First-principles data

| Compound | Case | Theory | Remark | Result |
|---|---|---|---|---|
| SiGe (F-43m) with Ga on 3.7% of the Si sites (8.7×10²⁰ cm⁻³) | ordered alloy, periodic array of neutral dopants, at the undoped r2SCAN lattice, no spin-orbit coupling | LAK on r2SCAN geometries | not checked against measurements | scattering potential of the dopant for valence band holes (product of cell volume and r.m.s. matrix element, wave vector change 0.65 Å⁻¹, 0.43 eV from the band edge) 49 eV Å³ |
| heavily Al-doped 4H-SiC (P6_3mc) with 2.78% substitution on the Si sublattice (1.3×10²¹ cm⁻³) | r2SCAN cell dimensions of the dopant-free crystal, periodic neutral dopants, h site 4-fold coordinated by C, local point group 3m, spin-orbit effects excluded | r2SCAN meta-GGA | not checked against measurements; another form is close in energy, and other methods may prefer it | scattering potential of the dopant for valence band holes (product of cell volume and r.m.s. matrix element, wave vector change 0.79 Å⁻¹, 0.27 eV from the band edge) 67 eV Å³ |